We ran r²SCAN+rVV10 on the TiN/o-Hf0.5Zr0.5O2/TiN stack in short circuit ((001)-oriented Pca2_1 film, Ti-terminated (111) electrodes) (8 cation planes thick, ordered alloy, rock-salt TiN strained to fit the film, abrupt single-domain model, polarization counted from cubic fluorite, with Al in place of the metal of the electrode's first plane at its top interface, polarized toward the top interface, at the interface that the polarization points toward) (remark: not checked against measurements; the film became distorted at an interface; the film reconstructed here) and found that its number of contacts from film Zr to electrode Al, normalized by interface area is 8.8 per nm², its closest Zr(film)···Al(electrode) contact is 2.83 angstrom and its mean contact distance between the film's zirconium and the electrode's aluminum atoms is 3.13 angstrom.